{"compound": "Fr₃Br₂Cl", "space_group": "P3̄m1, no. 164", "method": "r2SCAN+rVV10", "Vzz at the Br nucleus [×10²¹ V/m²]": 0.35, "asymmetry parameter η of the Br EFG tensor": 0.00, "magnitude of CQ(Br) [MHz]": 2.61, "highest zero-field quadrupole resonance frequency of the Br nuclei [MHz]": 1.30, "Vzz at the Cl nucleus [×10²¹ V/m²]": -0.24, "asymmetry parameter η of the Cl EFG tensor": 0.00}
{"compound": "NiMn₂O₆", "space_group": "P3̄1m, no. 162", "method": "r2SCAN+U", "Vzz at the Ni nucleus [×10²¹ V/m²]": -0.16, "asymmetry parameter η of the Ni EFG tensor": 0.00, "magnitude of CQ(Ni) [MHz]": 0.626, "highest zero-field quadrupole resonance frequency of the Ni nuclei [MHz]": 0.313, "Vzz at the Mn nucleus [×10²¹ V/m²]": 1.70, "asymmetry parameter η of the Mn EFG tensor": 0.00}
{"compound": "FrKHfO₃", "space_group": "Cmcm, no. 63", "method": "r2SCAN", "Vzz at the Hf nucleus [×10²¹ V/m²]": -16.8, "asymmetry parameter η of the Hf EFG tensor": 0.76, "magnitude of CQ(Hf) [MHz]": 1370, "highest zero-field quadrupole resonance frequency of the Hf nuclei [MHz]": 275}
{"compound": "BaNbO2N", "space_group": "P4mm", "method": "r2SCAN", "Vzz at the N nucleus [×10²¹ V/m²]": -3.33, "asymmetry parameter η of the N EFG tensor": 0.00, "magnitude of CQ(N) [MHz]": 1.65, "highest zero-field quadrupole resonance frequency of the N nuclei [MHz]": 1.23}
{"compound": "Ba₂AgAuAs₂", "space_group": "P6̄m2, no. 187", "method": "r2SCAN+rVV10", "Vzz at the Ba nucleus [×10²¹ V/m²]": -2.43, "asymmetry parameter η of the Ba EFG tensor": 0.00, "magnitude of CQ(Ba) [MHz]": 13.8, "highest zero-field quadrupole resonance frequency of the Ba nuclei [MHz]": 6.92, "Vzz at the Ag nucleus [×10²¹ V/m²]": 22.2, "asymmetry parameter η of the Ag EFG tensor": 0.00}
{"compound": "Y₄Ir₃Ga", "space_group": "Pmm2, no. 25", "method": "r2SCAN", "Vzz at the Ga nucleus [×10²¹ V/m²]": 8.28, "asymmetry parameter η of the Ga EFG tensor": 0.55, "magnitude of CQ(Ga) [MHz]": 34.3, "highest zero-field quadrupole resonance frequency of the Ga nuclei [MHz]": 18.0}
{"compound": "Ti6PdSe2", "space_group": "P-62m", "method": "r2SCAN", "Vzz at the Se nucleus [×10²¹ V/m²]": -2.38, "asymmetry parameter η of the Se EFG tensor": 0.00}
{"compound": "Sc4CNS2", "space_group": "P-3m1", "method": "r2SCAN", "Vzz at the C nucleus [×10²¹ V/m²]": 0.48, "asymmetry parameter η of the C EFG tensor": 0.00, "Vzz at the N nucleus [×10²¹ V/m²]": -0.18, "asymmetry parameter η of the N EFG tensor": 0.00, "magnitude of CQ(N) [MHz]": 0.088, "highest zero-field quadrupole resonance frequency of the N nuclei [MHz]": 0.066}
{"compound": "Zn₂Ga₄Al₅", "space_group": "P1̄, no. 2", "method": "r2SCAN", "Vzz at the Zn nucleus [×10²¹ V/m²]": -2.37, "asymmetry parameter η of the Zn EFG tensor": 0.54, "magnitude of CQ(Zn) [MHz]": 7.00, "highest zero-field quadrupole resonance frequency of the Zn nuclei [MHz]": 2.00}
{"compound": "MnNi₂CuN", "space_group": "P4/mmm, no. 123", "method": "r2SCAN", "Vzz at the Mn nucleus [×10²¹ V/m²]": -10.5, "asymmetry parameter η of the Mn EFG tensor": 0.00, "magnitude of CQ(Mn) [MHz]": 84.1, "highest zero-field quadrupole resonance frequency of the Mn nuclei [MHz]": 25.2, "Vzz at the Ni nucleus [×10²¹ V/m²]": -2.65, "asymmetry parameter η of the Ni EFG tensor": 0.70}
{"compound": "Tl₂Mn₂InSe₆", "space_group": "C2/m, no. 12", "method": "r2SCAN+rVV10", "Vzz at the In nucleus [×10²¹ V/m²]": 1.53, "asymmetry parameter η of the In EFG tensor": 0.89, "magnitude of CQ(In) [MHz]": 28.6, "highest zero-field quadrupole resonance frequency of the In nuclei [MHz]": 4.44}
{"compound": "Ba₂USbSe₆", "space_group": "P2₁/c, no. 14", "method": "r2SCAN+rVV10", "Vzz at the Ba nucleus [×10²¹ V/m²]": -4.04, "asymmetry parameter η of the Ba EFG tensor": 0.38, "magnitude of CQ(Ba) [MHz]": 23.1, "highest zero-field quadrupole resonance frequency of the Ba nuclei [MHz]": 11.8, "Vzz at the Sb nucleus [×10²¹ V/m²]": 1.80, "asymmetry parameter η of the Sb EFG tensor": 0.83}
{"compound": "Cs₂Cd₃I₈", "space_group": "Cm, no. 8", "method": "r2SCAN+rVV10", "Vzz at the Cs nucleus [×10²¹ V/m²]": 5.72, "asymmetry parameter η of the Cs EFG tensor": 0.28, "magnitude of CQ(Cs) [MHz]": 0.475, "highest zero-field quadrupole resonance frequency of the Cs nuclei [MHz]": 0.101}
{"compound": "Rb2UTe3O12", "space_group": "R-3m", "method": "r2SCAN", "Vzz at the Rb nucleus [×10²¹ V/m²]": -0.56, "asymmetry parameter η of the Rb EFG tensor": 0.00, "magnitude of CQ(Rb) [MHz]": 1.81, "highest zero-field quadrupole resonance frequency of the Rb nuclei [MHz]": 0.904, "Vzz at the Te nucleus [×10²¹ V/m²]": -10.6, "asymmetry parameter η of the Te EFG tensor": 0.53}
{"compound": "Ca₂Zn₆Ge₃", "space_group": "P6̄2m, no. 189", "method": "r2SCAN", "Vzz at the Ca nucleus [×10²¹ V/m²]": -0.17, "asymmetry parameter η of the Ca EFG tensor": 0.00, "magnitude of CQ(Ca) [MHz]": 0.169, "highest zero-field quadrupole resonance frequency of the Ca nuclei [MHz]": 0.036, "Vzz at the Ge nucleus [×10²¹ V/m²]": -4.27, "asymmetry parameter η of the Ge EFG tensor": 0.63}
{"compound": "C₁₄H₁₅NO", "space_group": "Pc, no. 7", "method": "r2SCAN+rVV10", "Vzz at the O nucleus [×10²¹ V/m²]": 14.3, "asymmetry parameter η of the O EFG tensor": 0.71, "magnitude of CQ(O) [MHz]": 8.86, "highest zero-field quadrupole resonance frequency of the O nuclei [MHz]": 2.46, "Vzz at the N nucleus [×10²¹ V/m²]": -7.68, "asymmetry parameter η of the N EFG tensor": 0.29}
{"compound": "BaCu(CO₃)F₂", "space_group": "Pbcm, no. 57", "method": "r2SCAN", "Vzz at the Ba nucleus [×10²¹ V/m²]": -1.05, "asymmetry parameter η of the Ba EFG tensor": 0.33, "magnitude of CQ(Ba) [MHz]": 5.98, "highest zero-field quadrupole resonance frequency of the Ba nuclei [MHz]": 3.04, "Vzz at the Cu nucleus [×10²¹ V/m²]": -15.3, "asymmetry parameter η of the Cu EFG tensor": 0.11}
{"compound": "P2Se", "space_group": "P21/m", "method": "r2SCAN+rVV10", "Vzz at the Se nucleus [×10²¹ V/m²]": -48.5, "asymmetry parameter η of the Se EFG tensor": 0.28}
{"compound": "Y₃RhAg", "space_group": "C2/m, no. 12", "method": "r2SCAN", "Vzz at the Rh nucleus [×10²¹ V/m²]": -6.93, "asymmetry parameter η of the Rh EFG tensor": 0.97, "Vzz at the Ag nucleus [×10²¹ V/m²]": 2.06, "asymmetry parameter η of the Ag EFG tensor": 0.89}
{"compound": "Ti2Fe21B6", "space_group": "Fm-3m", "method": "r2SCAN", "Vzz at the Ti nucleus [×10²¹ V/m²]": 0.00, "Vzz at the B nucleus [×10²¹ V/m²]": 0.39, "asymmetry parameter η of the B EFG tensor": 0.00, "magnitude of CQ(B) [MHz]": 0.383, "highest zero-field quadrupole resonance frequency of the B nuclei [MHz]": 0.191}
{"compound": "TaAgZn₂", "space_group": "P4/mmm, no. 123", "method": "r2SCAN", "Vzz at the Zn nucleus [×10²¹ V/m²]": -1.64, "asymmetry parameter η of the Zn EFG tensor": 0.00, "magnitude of CQ(Zn) [MHz]": 4.83, "highest zero-field quadrupole resonance frequency of the Zn nuclei [MHz]": 1.45}
{"compound": "C₃H₅F₅O₂S", "space_group": "P2₁/c, no. 14", "method": "r2SCAN+rVV10", "Vzz at the S nucleus [×10²¹ V/m²]": -11.5, "asymmetry parameter η of the S EFG tensor": 0.04, "magnitude of CQ(S) [MHz]": 19.3, "highest zero-field quadrupole resonance frequency of the S nuclei [MHz]": 9.64}
{"compound": "Fr2CrCl5·4H2O", "space_group": "C2/c", "method": "r2SCAN+U", "Vzz at the Fr nucleus [×10²¹ V/m²]": -3.83, "asymmetry parameter η of the Fr EFG tensor": 0.45, "Vzz at the Cr nucleus [×10²¹ V/m²]": 0.98, "asymmetry parameter η of the Cr EFG tensor": 0.80, "magnitude of CQ(Cr) [MHz]": 3.55, "highest zero-field quadrupole resonance frequency of the Cr nuclei [MHz]": 1.96}
{"compound": "Na₂CoAuH₆", "space_group": "P3̄m1, no. 164", "method": "r2SCAN", "Vzz at the Na nucleus [×10²¹ V/m²]": 1.11, "asymmetry parameter η of the Na EFG tensor": 0.00, "magnitude of CQ(Na) [MHz]": 2.79, "highest zero-field quadrupole resonance frequency of the Na nuclei [MHz]": 1.39, "Vzz at the Co nucleus [×10²¹ V/m²]": 3.82, "asymmetry parameter η of the Co EFG tensor": 0.00}